Simulation summary

Ca/Si co-substituted wurtzite GaN with cation-site fractions of 25% Ca and 25% Si, stress-free, one quasi-random Ga24Ca12Si12N48 cell, uniform polarization reversal through the layered hexagonal structure
functional: r2SCAN+rVV10
average anion displacement relative to the cations: 1.198 Å
path-averaged dynamical charge of the anion: -3.04 e

a-SiO2/a-InGaZnO4 stack (model 2), model's 9 O atoms bonded to two Zn, one Ga and one In in the amorphous InGaZnO4 in a stack
functional: PBEsol on HSE06 geometries
remark: atoms' shifts narrowly missed their lab check; one small model of the interface
mean initial-state O 1s binding energy shift relative to the average in the amorphous InGaZnO4 interior: -0.10 eV
lowest value of the initial-state O 1s core-level shift (CLS) with the mean line inside the a-InGaZnO4 layer taken as zero: -0.41 eV
highest initial-state contribution to the oxygen 1s binding-energy shift relative to the mean line inside the a-InGaZnO4: 0.41 eV

AlNbRu2 in #225, (001) top surface, current along [110], single crystal with fully diffuse surfaces
functional: r2SCAN + a Boltzmann size-effect model
remark: not checked against measurements; its bulk resistivity comes from a calculation that missed its lab check; it has a gap in HSE06, so may be no metal
electrical resistivity at T = 295 K for a square cross-section interconnect line with 5 nm width: 525 micro-ohm cm
electrical resistivity at T = 295 K for a square cross-section interconnect line with 10 nm width: 290 micro-ohm cm
electrical resistivity at T = 295 K for a square cross-section interconnect line with 20 nm width: 170 micro-ohm cm

clean Ru(0001) surface, N atom (in C6H18N3Ti; bonded to 2 C and Ti, and to Ru of the surface; one of 2 alike) of the adsorbed product of the step Ti(NMe2)4 → Ti(NMe2)3* + NMe2*, coverage 0.99 per nm²
functional: PBEsol ΔSCF on r2SCAN+rVV10 geometries
remark: its lab check passed, but had no case like this; the product may have lower forms
N 1s core-level binding energy relative to EF (calibrated against one experimental peak): 398.64 eV

the gas-phase dissociative electron attachment e⁻ + GeF2(NH2)2 → GeF(NH2)2⁻ + F
functional: PBE0-D3(BJ)//ωB97X-D3(BJ)
remark: not checked against measurements
0 K thermochemical limit for the reaction: 3.36 eV

reaction of the SiGe oxide model cluster Ge(OH)3-OSiH3 with HF and H3O⁺ in water that breaks the Ge–O bond, 3 further explicit waters, etchant at 1 mol/L, its parts already together, associative path
functional: LC-ωPBE-D3(BJ)/SMD//B3LYP-D4
remark: this method missed its lab check; the change with temperature is unreliable
log10(k_Eyring/s⁻¹) per bond at 80 °C with 1 mol/L pre-associated etchant: 4.3

non-crystalline In2O3, In atom (neighbours O at 2.09, 2.15, 2.21, 2.30 and 2.49 Å; H at 1.75 Å; nearest metal In at 3.12 Å; 1.75 Å from the defect) at interstitial H (charge -1; as H on metal; nearest metals In at 1.8 Å, In at 2.3 Å, In at 2.5 Å, In at 2.5 Å and In at 3.2 Å)
functional: HSE06 ΔSCF on r2SCAN geometries
remark: not checked against measurements; a learned potential made the glass; usually not the lowest form at this charge; without the cell's charged background, about 0.2 eV higher per unit of positive charge
In 3d XPS binding energy shift vs. the mean over In atoms in the defect-free film: -0.28 eV

w-aluminum nitride, C at the Al position, neutral, 1 unpaired electron, C relaxed off the site, 1e20 defects/cm³
functional: HSE06 (partly with r2SCAN force constants) + T-matrix and Boltzmann transport
remark: the same calculation in r2SCAN missed its lab check; leaves out scattering by the defect's spin or reorientation
average phonon-defect scattering rate at 2 THz due to the mass difference only: 0.034 ns⁻¹
average phonon-defect scattering rate at 3 THz due to the mass difference only: 0.17 ns⁻¹
average phonon-defect scattering rate at 4 THz due to the mass difference only: 0.52 ns⁻¹
average phonon-defect scattering rate at 6 THz due to the mass difference only: 2.7 ns⁻¹
average phonon-defect scattering rate at 8 THz due to the mass difference only: 16 ns⁻¹
average phonon-defect scattering rate at 12 THz due to the mass difference only: 57 ns⁻¹

ruthenium aluminide in #221, Sn diffusing by the vacancy mechanism, on Ru's site, paired with a vacancy of Ru
functional: r²SCAN
remark: not checked against measurements; an upper bound; activation energies built on it missed their lab check
migration barrier in all three dimensions: 2.44 eV
highest saddle-point energy for solute jumps, relative to the most stable solute–vacancy pair: 2.32 eV

amorphous In-Zn oxide (In:Zn = 2:1), O atom (bonded to 4 In; 2.46 Å from the defect) at an O vacancy holding one H (charge -1; as H on metal; the missing O was bonded to 3 In and 1 Zn; nearest metals Zn at 1.8 Å, In at 1.8 Å, In at 2.2 Å, Zn at 2.9 Å and In at 3.2 Å)
functional: HSE06 on r2SCAN geometries
remark: such values missed their lab check; a learned potential made the glass; it may ionize in a larger cell; metals trap two of the electrons, and in HSE06 such forms are almost never as stable as charge +1
oxygen-17 quadrupolar coupling C_Q: 2.84 MHz

hydroxylated (-111) surface of monoclinic HfO2, bearing 2.3 terminal and 2.3 bridging OH groups per square nanometre, reaction O-Hf(C5H5)(NMe2)2* + O3 → O-Hf(NMe2)2(C5H5O3)* (oxidant's insertion; following O-H* + HfCp(NMe2)3 → O-Hf(C5H5)(NMe2)2* + HNMe2; the grafted Hf is bonded to two O of the surface), 1.31 nm² cell
functional: ωB97M-V//r2SCAN+rVV10
remark: not checked against measurements
E_ads of the unreacted molecule (negative = bound): -0.08 eV
reaction energy from separated reactants to product: -1.29 eV

quartz (silica) in #154, Ag interstitial, charge 0, spin 1/2, about C2 symmetry, nucleus: Si with 4 O at 1.63 to 1.71 Å and 1 Ag at 2.46 Å, 2.46 Å from the atom with the most spin
functional: r2SCAN on HSE06 geometries
remark: this charge is never the stable one; the isotropic part lacks core polarization
²⁹Si a_iso: -198 MHz
anisotropic ²⁹Si hyperfine constant b (A∥ = a + 2b): -14.7 MHz

amorphous In-Ga-Zn oxide (In:Ga:Zn = 4:1:1), Ga atom (bonded to 4 O; 3.80 Å from the defect) at an O vacancy (charge 0; the missing O was bonded to 3 In and 1 Zn; nearest metals In at 1.7 Å, In at 2.1 Å, Zn at 2.3 Å, In at 2.4 Å and Zn at 3.3 Å)
functional: LAK on r2SCAN geometries
remark: such values missed their lab check; a learned potential made the glass; it may ionize in a larger cell
nuclear quadrupole coupling constant C_Q of ⁷¹Ga: -24.8 MHz

O vacancy near the interface of HfO2 on SiO2 on Si(110), 1.6 Å into the amorphous SiO2 from interface 2, the first interface of SiO2 with HfO2, at a site bonded to 2 Si
functional: HSE
remark: one site in one model; this method missed its lab check
isotropic part of the 29Si hyperfine tensor at the atom with the largest spin, charge state +1: -1148.8 MHz

wurtzite gallium nitride in #186, N interstitial complexed with B at the Ga position, charge +1, spin 1, about Cs symmetry, nucleus: Ga with 4 N at 1.89 to 2.12 Å, 2.12 Å from the atom with the most spin
functional: DD-PBE0 on HSE06 geometries
e²qQ/h for ⁶⁹Ga: 67.5 MHz
spin-up minus spin-down electron count in the atom's Voronoi cell: 0.018 electrons

O monovacancy close to the am-Al2O3/beta-Ga2O3(-201) heterointerface, 6.0 Å into the β-Ga2O3 from interface 1, total charge +1, reaction: H in the O vacancy → the vacancy + H on a nearby anion
functional: HISS + transition-state theory with a kT/h prefactor
remark: one path at one site in one model; not checked against measurements
log10(kf/s⁻¹) with zero-point energy correction at 125 °C: -12.9
log10(kf/s⁻¹) with zero-point energy correction at 400 °C: -2.1
log10 of the ZPE-corrected reverse rate constant in s⁻¹ at 125 °C: 5.0
log10 of the ZPE-corrected reverse rate constant in s⁻¹ at 400 °C: 8.5